Calculated properties

Task: estimate the MACE-MPA-0 (machine-learned potential) result for BaHgIn3 in I-4m2 (remark: without LO-TO splitting).
Answer: ω_max(Γ) 143 cm^-1

Q: What does DFT-r2SCAN give for CaMgSe2 in R-3m, No. 166 (remark: without LO-TO splitting)?
A: The ω_max(Γ) is 290 cm^-1.